TiVWMn [F-43m] | MACE-MPA-0 (machine-learned potential) | shear modulus (Hill average) 62.68 GPa | Young's modulus (Hill average) 170.6 GPa | elastic constant C11 339.0 GPa | elastic constant C12 137.5 GPa | elastic constant C44 45.17 GPa | Poisson's ratio (Hill average) 0.361
B19 PtTi [Pmma], Zr$_{\mathrm{Ti}}$, 12.5% Zr | DFT (r2SCAN) | lattice constant a 4.644 Å | lattice constant b 2.780 Å | lattice constant c 4.902 Å | mean distance from the doped site to its 12 nearest neighbours 2.872 Å | change in volume per atom 2.392 %